DFT results

According to DFT (r2SCAN), Nb3B4 (Immm) (remark: not checked against measurements) has a spin-summed Fermi surface area of 29.1 Å⁻², a mean Fermi velocity v_F of 7.31 ×10⁵ m/s and a Fermi-level DOS per atom of 0.276 states/(eV atom).
At the TASK level, Ni2AuSn4 (R-3m) (remark: not checked against measurements) shows a spin-summed Fermi surface area of 23.7 Å⁻², a mean Fermi velocity v_F of 9.40 ×10⁵ m/s and a Fermi-level DOS per atom of 0.343 states/(eV atom).
According to DFT (PBEsol), LiRh3 (Imm2) (remark: not checked against measurements) has a spin-summed Fermi surface area of 47.0 Å⁻², a mean Fermi velocity v_F of 5.40 ×10⁵ m/s and a Fermi-level DOS per atom of 0.856 states/(eV atom).